According to PET-OMat-S (machine-learned potential), the (11-20) surface of TaFeB4 (P6/mmm) (9.3 Å film) has a surface formation energy of 2.29 J m⁻².
According to PBEsol, the (11-20) surface plane of V2CoNi2Si4 (P3m1) (slab thickness = 3.8 Å) has a surface formation energy of 1.92 J m⁻².
At the TM level, the (1 0 0) surface plane of Ca2MgRh2 (P4/mbm) (slab thickness = 6.9 Å) (remark: doubtful: it includes the strain energy of another functional's geometry) shows a surface formation energy of 1.32 J m⁻².
According to PET-OMAD-S (machine-learned potential), the (10-10) surface plane of Ca2MgAg3 (P-3m1) (slab thickness = 13.0 Å) has a surface formation energy of 0.74 J m⁻².
According to PBEsol, the (1 0 0) surface plane of YRhAu2 (I-4m2) (slab thickness = 8.3 Å) has a surface formation energy of 1.51 J m⁻².
According to MACE-MPA-0 (machine-learned potential), the (110) surface of Ni4CuAl5 (P4/mmm) (8.2 Å film) has a surface formation energy of 1.42 J m⁻².
At the r2SCAN level, the (101) surface of Co5Ga4Al (P4/mmm) (5.6 Å film) (remark: doubtful) shows a surface formation energy of 2.07 J m⁻².
At the LDA level, the (1 0 1) surface plane of Zr5Ru4Cu (P4/mmm) (slab thickness = 12.6 Å) (remark: doubtful: it includes the strain energy of another functional's geometry) shows a surface formation energy of 2.86 J m⁻².